DFT results

| crystal | case | method | remark | result |
|---|---|---|---|---|
| monolayer GaSe-type AlSe on a polar monolayer of CuInP2Se6 | √3×√3 on 1×1 cells, rotated by 30°, the polar layer strained to fit, the polar layer's dipole away from GaSe-type AlSe, which lies on its side without the Cu | rev-vdW-DF2 | not checked against measurements | valence band offset (GaSe-type AlSe's edge minus the polar layer's) -0.029 eV; valence band edge of GaSe-type AlSe relative to the vacuum below the polar layer -5.680 eV; conduction band offset (GaSe-type AlSe's edge minus the polar layer's) 1.050 eV; conduction band edge of GaSe-type AlSe relative to the vacuum below the polar layer -3.726 eV |
| NH2/OH/NH-terminated a-Si2N2O (1.7, 3.4 and 3.4 groups/nm², respectively) | etch step (*NH)(*O)Si(OH)2 + H2O(g) + H2O(g) → (*O)Si(OH)3 + *NH2 + H2O(g) (H2O breaking the Si-N back bond, with a second H2O as the proton's relay; once the site has reacted with 1 H2O), at the Si that starts bonded to O at 1.62, O at 1.63, O at 1.66 and N at 1.71 Å, whose 1.71 Å bond breaks, 1.18 nm² cell | transition-state theory on HSE06-D3(BJ)//r2SCAN+rVV10 | r2SCAN+rVV10 missed its lab check on barriers; a higher saddle may lie on the way; its edge-sharing tetrahedra may be unusually reactive; one patch of a glass that a learned potential made; one site of one small amorphous model; the products lie above the transition state; the surface is metastable, as it has a lower form | log base 10 of the per-second reaction rate constant of the adsorbed species at 25 °C -24.3; log base 10 of the per-second reaction rate constant of the adsorbed species at 250 °C -8.8; log base 10 of the per-second reaction rate constant of the adsorbed species at 600 °C -0.5 |